Calculated properties

Compound; Symmetry; System; Functional; Calculated electronic band gap [eV]
MgO4Y2; Cmcm; -; HSE06; 4.85
NiTa; P4/mmm; on the lattice of TaPd; HSE06; 0.00
Na2OTeZn; P4/mmm; -; PBEsol; 0.00
Au2Sr; Fd-3m; -; HSE06; 0.00